{"compound": "monoclinic Ni3Pd2", "space_group": "No. 6", "method": "MS1", "total magnetic moment per atom [Bohr magnetons per atom]": 0.68}
{"compound": "rhombohedral Pd2Cr2C", "space_group": "No. 166", "system": "(10-11)-oriented surface, 4.8 Å thick film", "method": "HSE06", "total magnetic moment per atom [Bohr magnetons per atom]": 1.32}
{"compound": "Cr3NAs", "space_group": "I4/mcm", "system": "(100) surface, 7.9 Å film", "method": "PBEsol", "remark": "doubtful: the cells may be in different spin or electronic states, so their differences needn't come from the stated change", "total magnetic moment per atom [Bohr magnetons per atom]": 0.48}
{"compound": "Pt2NiZn", "space_group": "I4/mmm", "system": "(100) surface, 5.8 Å film", "method": "r2SCAN", "total magnetic moment per atom [Bohr magnetons per atom]": 0.36}
{"compound": "tetragonal Cu2PtCo", "space_group": "No. 99", "system": "(110)-oriented surface, 3.8 Å thick film", "method": "r2SCAN", "total magnetic moment per atom [Bohr magnetons per atom]": 0.60}
{"compound": "orthorhombic Ni3PtFe3Mn", "space_group": "No. 44", "system": "(100)-oriented surface, 8.9 Å thick film", "method": "PBEsol", "total magnetic moment per atom [Bohr magnetons per atom]": 1.74}
{"compound": "Co2IrW", "system": "slab model of the (010) surface, approximately 9 Å in thickness, {10-10}-oriented in the parent hexagonal frame, rhodium in place of the outermost iridium", "method": "r2SCAN", "remark": "doubtful", "total magnetic moment per atom [Bohr magnetons per atom]": 0.60}
{"compound": "monoclinic VHf2Te6", "space_group": "No. 12", "system": "two-dimensional (2D) nanosheet, 1L", "method": "r2SCAN", "total magnetic moment per atom [Bohr magnetons per atom]": 0.20}
{"compound": "tetragonal AgMn2Hf3", "space_group": "No. 123", "system": "(110)-oriented surface, 8.8 Å thick film", "method": "r2SCAN", "total magnetic moment per atom [Bohr magnetons per atom]": 0.43}
{"compound": "tetragonal RuRb2Cl5Br", "space_group": "No. 107", "system": "(100)-oriented surface, 3.5 Å thick film", "method": "PBEsol", "total magnetic moment per atom [Bohr magnetons per atom]": 0.22}
{"compound": "tetragonal FeCd4OSe4", "space_group": "No. 82", "system": "(100)-oriented surface, 9.1 Å thick film", "method": "r2SCAN", "total magnetic moment per atom [Bohr magnetons per atom]": 0.40}
{"compound": "CsMnBiCl6", "space_group": "P312", "system": "(11-20) surface, 6.8 Å film", "method": "r2SCAN", "total magnetic moment per atom [Bohr magnetons per atom]": 0.56}
{"compound": "Co2NbMg", "system": "slab model of the (110) surface, ca. 9 Å thick", "method": "PBEsol", "total magnetic moment per atom [Bohr magnetons per atom]": 0.00}
{"compound": "tetragonal CrCuBaAs2", "space_group": "No. 119", "system": "(100)-oriented surface, 8.1 Å thick film", "method": "HISS", "total magnetic moment per atom [Bohr magnetons per atom]": 0.60}
{"compound": "tetragonal Gd2O2Te", "space_group": "No. 139", "system": "(101)-oriented surface, 3.7 Å thick film", "method": "PBEsol", "total magnetic moment per atom [Bohr magnetons per atom]": 2.80}
{"compound": "La2CoRhO6", "space_group": "R-3", "system": "(11-20) surface, 11.2 Å film", "method": "PBEsol", "total magnetic moment per atom [Bohr magnetons per atom]": 0.30}